Zn2TiSnO6 (R3) | DFT-LDA | enthalpy of mixing ΔH_mix from the R3c end members ZnTiO3 and ZnSnO3 13.83 meV per atom